rhombohedral Ti3ON (space group R3c) was studied in r²SCAN, where its K_0 equals 229 GPa.
behoite (Be(OH)2) was studied in r²SCAN+rVV10, where its K_0 equals 60 GPa.
Within r²SCAN, AgGaGeS4 (space group P1) is found to have a K_0 of 34 GPa.
Rb2KMg3H9 (space group R-3m) was studied in r²SCAN, where its K_0 equals 27 GPa.
orthorhombic SrLa3MgAlO8 (space group Amm2) was studied in r²SCAN, where its K_0 equals 154 GPa.
orthorhombic Ho4NiRh3 (space group Pmmm) was studied in r²SCAN, where its K_0 equals 115 GPa.
VH2 (space group I4/mmm) was studied in r²SCAN, where its K_0 equals 124 GPa.
Within r²SCAN, rhombohedral AlGeS (space group R-3m) is found to have a K_0 of 31 GPa.